DFT results

formula; space group; case; measured; functional; remark; calculated bandgap [eV]
trigonal Ga4S3Se; P3m1; -; -; GW (G₀W₀@PBE); -; 2.2
AlGa5Se6; -; nanosheet, biaxially strained in plane by -0.75%; -; HSE06@PBE; -; 2.9
orthorhombic KO6ScTi2; Pmm2; -; -; GGA-PBEsol; -; 2.9
high quartz (O2Si); -; [0001] axis strained by +2%, remaining dimensions unchanged; unstrained O2Si (amorphous, fused silica): band gap 9.0 eV (298 K); HSE06@PBE; -; 7.4
monoclinic GeO8SiSn2; C2; (100)-plane biaxial strain: -0.75%; -; HSE06@PBE; -; 4.4
rhombohedral In2N7Sc5; R-3m; -; -; GGA-PBE; -; 0.8
orthorhombic Al3AsPSb; Imm2; -; -; GW (G₀W₀@PBE); -; 1.7
tetragonal I2InTl; P4/mmm; -; -; WC; -; 0.9
Zn2SSe; P3m1; -; -; r²SCAN; -; 2.0
rhombohedral KO3Ta; R-3; -; KO3Ta (Pm-3m): band gap 3.5 eV (n-type); PW91; -; 4.5
orthorhombic As2Nb3P2Ta; Pmm2; [001] axis strained by +2.4%, remaining dimensions unchanged; -; optB88-vdW; -; 0.0
tetragonal CuLaMo2O6; P4/mmm; -; -; HSEsol; -; 0.0
hexagonal Ge3N8Si3; P-6; (0001)-plane biaxial strain: +0.75%; -; GGA-PBEsol; -; 2.8
tetragonal La2Na2O10Si3; I4/mmm; (001)-plane biaxial strain: -2.4%; -; GGA-PBE; -; 2.2
IrNbS4; -; sheet; -; HSE; -; 1.0
orthorhombic GeSi5Sn2; Cmm2; -; -; HSEsol; -; 0.7
antiperovskite Sc3InN; Pm-3m; +1% biaxial strain in the (001) plane; -; GGA-PBE; -; 0.0
calcite-type BGaO3; R-3c; (0001)-plane biaxial strain: +1.5%; -; DFT-LDA; -; 3.4
Ta2O5; Pmm2; +3% uniaxial strain along [010]; unstrained Ta2O5 (phase not stated): band gap 4.2 eV (300 K); HSE06@PBE; -; 3.8
tetragonal CrN; I4/mmm; P = 5 GPa; -; GGA-PBEsol; -; 0.0
BaSrHf2O6; P4/mmm; +2% uniaxial strain along [110], other dimensions held; -; HSE06@PBE; doubtful: the cells may differ in a second way, such as a distortion that only some of them made, so their differences needn't come from the stated change; 5.3
tetragonal O2Zr; -; -1.5% equibiaxial strain in (001), other strain components zero; unstrained O2Zr (tetragonal, P42/nmc): band gap 5.8 eV; rev-vdW-DF2; -; 4.1
hexagonal InMo3Te3; P63/m; [11-20] axis strained by +2%, remaining dimensions unchanged; unstrained InMo3Te3 (P63/m): band gap 0 eV (a metal, no gap); HSE; -; 0.0
rhombohedral Ge2Sn3; R-3m; -; -; LAK; -; 0.0
TiMo; Pmm2; -; -; r²SCAN; -; 0.0
monoclinic Se4Te2Zr3; C2/m; P = 1.5 GPa; -; r²SCAN; doubtful: so small a gap may close between the k-points; 0.0
tetragonal IrO4V; P-421m; -; -; r²SCAN; -; 0.1
tetragonal MgSe3Ti; P4mm; -; -; rev-vdW-DF2; -; 0.5
monoclinic CNNb2; Pm; -; -; r²SCAN+D3(BJ); -; 0.0
monoclinic Al2As5BIn2; Cm; -; -; HSE06@PBE; -; 1.0
tetragonal Fe2MnNi5Pt4; P4mm; -1.5% [001] uniaxial strain; -; GGA-PBEsol; -; 0.0
tetragonal Al2Os; I4/mmm; (001)-plane biaxial strain: -1.6%; -; GGA-PBE; -; 0.4